DFT results

rev-vdW-DF2 predicts that CH3CH(CH)N adsorbed on the Co/Si termination of CoSi2(110) has a shortest bond from adsorbate C to surface Si of 1.95 Å, a shortest bond from adsorbate N to surface Si of 1.78 Å, a longest C-H bond length within the adsorbate of 1.11 Å, a longest C-C bond length within the adsorbate of 1.57 Å and a C-N bond length within the adsorbate of 1.48 Å.